## trigonal BaLaAu2Zn2 in P-3m1
OFR2 results
density of states within about 0.4 eV of the Fermi energy: 0.723 states/eV per atom

## trigonal Ca3Ag2Zn2P4 in P-3m1, substitutional sodium impurity at the calcium site (next to 3 Ag, 6 P and 3 Zn), sublattice concentration 1/9
r²SCAN results
density of states within about 0.4 eV of the Fermi energy: 0.073 states/eV per atom

## orthorhombic Hf3Se in Cmcm
PBEsol results
density of states within about 0.4 eV of the Fermi energy: 0.634 states/eV per atom

## monoclinic Hf4GaN2 in P21/m, neutral gallium-site vacancy, 28-atom supercell
PBEsol results
remark: doubtful: it relaxed to a cell whose proportions differ from the given one's by over 8%
density of states within about 0.4 eV of the Fermi energy: 0.353 states/eV per atom

## orthorhombic TiSnS2Se2 in Imm2, substitutional antimony impurity at the titanium site, sublattice concentration 1/6
r²SCAN+rVV10 results
density of states within about 0.4 eV of the Fermi energy: 0.247 states/eV per atom

## AlB2-type chromium diboride, substitutional aluminum impurity at the chromium site, dopant: Al, 12.5%
PBEsol results
density of states within about 0.4 eV of the Fermi energy: 0.622 states/eV per atom
spin polarization around the Fermi energy: 41.43 %
total spin magnetic moment of the cell: 6.898 Bohr magnetons
maximum local spin moment: 1.090 Bohr magnetons

## orthorhombic La2IrGe3 in Fmmm
vdW-DF-cx results
density of states within about 0.4 eV of the Fermi energy: 0.488 states/eV per atom

## tetragonal Nb2Si2BiSb in P4mm
TPSS results
density of states within about 0.4 eV of the Fermi energy: 0.275 states/eV per atom

## Pd2AsSe in P21/c, neutral As vacancy, 32-atom cell
HSE06 results
density of states within about 0.4 eV of the Fermi energy: 0.348 states/eV per atom

## monoclinic Y4CSeS2 in P2/m, substitutional boron impurity at the sulfur site (site 2 of 2), sublattice concentration 1/8
HSE06 results
density of states within about 0.4 eV of the Fermi energy: 0.209 states/eV per atom

## Heusler ScPd2In, substitutional platinum impurity at the palladium site, sublattice concentration 1/16
r²SCAN results
density of states within about 0.4 eV of the Fermi energy: 0.487 states/eV per atom

## triclinic Pd3Cu7 in P-1
r²SCAN results
density of states within about 0.4 eV of the Fermi energy: 0.335 states/eV per atom